Calculated properties

r2SCAN gives an In atom (bonded to 5 O; to 6 O without the defect; 3.30 Å from the defect) at interstitial H (charge -1; as H on metal; nearest metals Zn at 1.7 Å, In at 2.2 Å, In at 2.4 Å, Zn at 3.1 Å and In at 3.1 Å) in amorphous InZnO_x (In/Zn = 5/1) (remark: not checked against measurements; a learned potential made the glass; usually not the lowest form at this charge; includes a lasting rearrangement of the glass; without the cell's charged background, about 0.2 eV higher per unit of positive charge; with the core hole its sign may differ) an In 1s binding energy shift in the initial-state approximation, relative to the In mean in the pristine film of 0.19 eV and an initial-state In 1s core-level shift (CLS) from the same atom's binding energy in the pristine structure of 0.25 eV.
r2SCAN predicts that an In atom (bonded to 5 O; to 6 O without the defect; 2.34 Å from the defect) at an O vacancy (charge 0; the missing O was bonded to 3 In and 1 Zn; nearest metals In at 2.2 Å, In at 2.3 Å, Zn at 2.4 Å, Zn at 3.2 Å and Zn at 3.2 Å) in amorphous InGaZnO_x (In/Ga/Zn molar ratio 2/1/3) (remark: not checked against measurements; a learned potential made the glass; it may ionize in a larger cell; includes a lasting rearrangement of the glass; with the core hole its sign may differ) has an In 1s binding energy shift in the initial-state approximation, relative to the In mean in the pristine film of 0.49 eV and an initial-state In 1s core-level shift (CLS) from the same atom's binding energy in the pristine structure of 0.36 eV.